Calculated properties

[r²SCAN+rVV10] hydroxylated (101) face of α-cristobalite SiO2 with 4.9 OH nm⁻² present as single silanols, band of the Si-O stretch of O bonded to Mo and Si (mixed with the symmetric Mo-O stretch of O bonded to Mo; Mo-O stretch of O bonded to Mo and Si; one mode per cell) at the reacting site after the step O-SiMe3* + MoO2Cl2 → O-MoO2Cl* + SiMe3Cl (earlier: SiMe3(NMe2) binds at O-H and loses NMe2 as HNMe2), cell area 1.6 nm² (remark: such values missed their lab check in r2SCAN+rVV10; the product may have lower forms): band position (harmonic approximation) = 1058 cm⁻¹, ν̃_harm with H replaced by ²H = 1057 cm⁻¹